With r²SCAN+rVV10 with HSE06 band edges, we obtain for a Ca vacancy (V(Ca)) in SrCaSe₂ [P4/nmm] (optimal growth conditions for forming the defect) a formation energy with Fermi level in mid gap of 0.96 eV.
With r²SCAN with HSE06 band edges, we obtain for an interstitial H atom (Hᵢ) in Cu₃GaAl₂Se₆ [C2] (optimal growth conditions for forming the defect) a formation energy with Fermi level in mid gap of 2.04 eV.
With r²SCAN with HSE06 band edges, we obtain for an interstitial H atom (Hᵢ) in MgTa₂O₆ [Pbcn] (optimal growth conditions for forming the defect) a formation energy with Fermi level in mid gap of 0.38 eV.
Calculations on Nd on the K site (Nd(K)) in KNdS₂ [R3̄m] (optimal growth conditions for forming the defect) with r²SCAN+rVV10 with HSE06 band edges (remark: further charges may be stable) yield a formation energy with Fermi level in mid gap of -1.42 eV.